Crystal & Symmetry & System & Functional & Remark & Result \\
\hline
Tm5Co2Au & I4/mcm & (101) surface & r²SCAN & - & E_vac − E_F 2.88 eV \\
B2TcTi(101) surface & Pnma & - & r²SCAN & - & E_vac − E_F 3.63 eV \\
CoFe6 & R-3m & - & r²SCAN & - & photon-energy span of the hyperbolic band 0.00 eV; chroma in the L*a*b* color space 3; CIELAB lightness 78; a* value -1; b* 3; plasma energy (minimum over polarisation directions) 5.45 eV \\
SrO2 & I4/mmm & - & HSE06 & - & computed minimum direct energy gap 4.67 eV; computed E_gap with SO coupling 4.65 eV \\
Sr3Mg2Sb4 & C2/m & - & r²SCAN+rVV10 & - & shear modulus G 23 GPa; elastic modulus (E) 58 GPa \\
Ba3GaN3 & P63/m & - & r²SCAN & without LO-TO splitting & highest-frequency Γ mode without LO–TO splitting 575 cm⁻¹ \\
Mg2MnPd6 & Pnma & - & r²SCAN & - & largest site-resolved magnetic moment 4.15 Bohr magnetons; μ_0M_s 0.00 T; Fermi-level spin polarization magnitude 0.00 %; lowest energy among non-FM spin configurations, referenced to FM -19 meV per magnetic atom \\
AlO6Ta2 & Cmmm & - & r²SCAN & - & bulk modulus B_0 254 GPa \\
GePd3(211) surface & I4/mcm & - & r²SCAN+rVV10 & - & E_vac − E_F 4.82 eV \\
AsBe2Ge2P3 & C2 & - & AMSET without the carriers' screening of phonons (r²SCAN's bands fitted to HSE06's, with spin-orbit coupling) & - & hole mobility at p = 10¹⁹ cm⁻³ and 300 K (AMSET) 147 cm2/V·s \\
Ge2Te3 & P-3m1 & - & the Boltzmann equation for a metal (r²SCAN, scaled by Ziman's formula, with PBEsol's spin-orbit correction) & - & r2SCAN Ziman electron-phonon resistivity at 77 K, SOC-corrected where applicable 11.04 μΩ·cm \\
CaCo2Si2(001) surface & I4/mmm & non-spin-polarized & r²SCAN & - & E_vac − E_F 1.93 eV \\